Calculated properties

Calculations on ordered PbS0.2Se0.4Te0.4 (space group R3m) with DFT (r2SCAN) (remark: without LO-TO splitting) yield an ω_max(Γ) of 196 cm⁻¹.

With EAM (force field), we obtain for Mo2Al (space group I4/mmm) (remark: doubtful: it relaxed to a cell whose proportions differ from the given one's by over 8%) an elastic stiffness coefficient c44 of 72.58 GPa, a Poisson's ratio (Hill) of 0.309, a speed of sound (longitudinal, polycrystalline) of 5.707 km s⁻¹, a speed of sound (shear waves, polycrystal) of 3.000 km s⁻¹ and a ΘD (elastic) of 394.9 K.

Calculations on TiSiC2 (space group P-4m2) (at 6 GPa) with PET-OMat-S (machine-learned potential) yield a cell volume per atom of 11.6 Å³ per atom.

Calculations on SrMg2F6 (space group P-31m) with vdW-DF-cx yield an isotropic shear modulus μ (Hill approximation) of 31.27 GPa, a VRH Young's modulus of 81.64 GPa, an elastic stiffness coefficient c11 of 115.4 GPa, an elastic stiffness coefficient c12 of 53.90 GPa and an elastic stiffness coefficient c13 of 52.17 GPa.